Calculations on barium phosphide (Ba5P4) (Cmce) (-1.5% biaxial strain in the (001) plane) with HSE06 hybrid DFT yield a calculated bandgap energy of 1.58 eV.
Calculations on zirconium vanadium nitride (Zr2VN3) (C2/m) with r2SCAN meta-GGA yield a calculated bandgap energy of 0.00 eV.
With HSE06 hybrid DFT, we obtain for lead germanide (Pb2Ge3) (R-3m) a calculated bandgap energy of 0.00 eV.
With HSE06 hybrid DFT, we obtain for ordered Mg0.75Zn0.25O (Pmmm) (-2% uniaxial strain along [010]) a calculated bandgap energy of 4.85 eV.
With BEEF-vdW, we obtain for La3P2Se (C2/m) a calculated bandgap energy of 0.00 eV.
With HSE06 hybrid DFT, we obtain for InGaAsP (I2_12_12_1) a calculated bandgap energy of 1.34 eV.
With DFT-LDA, we obtain for ordered SnS0.5Te0.5 (Cm) a calculated bandgap energy of 0.00 eV.
Calculations on AgBSe2 (Cc) (at 8 GPa) with HSE06 hybrid DFT (remark: doubtful) yield a calculated bandgap energy of 0.52 eV.
With DFT (PBEsol), we obtain for K2TlAsBr6 (R3) (on the lattice of K2TlAsCl6) a calculated bandgap energy of 0.91 eV.
Calculations on zirconium niobium carbide (Zr2Nb4C3) (P-3m1) with r2SCAN+SOC yield a calculated bandgap energy of 0.00 eV.
With HSE06 hybrid DFT, we obtain for LiCdSeI (R3m) a calculated bandgap energy of 2.32 eV.
In experiments on YNbO4 (C2/c), the optical gap is 4.3 eV (luminescence excitation spectrum). With mTASK, we obtain for T-yttrium niobate a calculated bandgap energy of 5.13 eV.
Calculations on Rb2HgGeSe4 (I-42m) (-0.5% biaxial strain in the (100) plane) with M06-SX yield a calculated bandgap energy of 2.79 eV.
With DFT (PBEsol), we obtain for MgBePN3 (Cm) a calculated bandgap energy of 3.76 eV.
With HSE06 hybrid DFT, we obtain for lithium tantalum selenide (Li3TaSe4) (P-43m) (on the lattice of Li3VSe4) a calculated bandgap energy of 3.53 eV.
With HSE06 hybrid DFT, we obtain for yttrium indium aluminum nitride (YInAl2N4) (I-4) (+4.5% biaxial strain in the (001) plane) a calculated bandgap energy of 2.75 eV.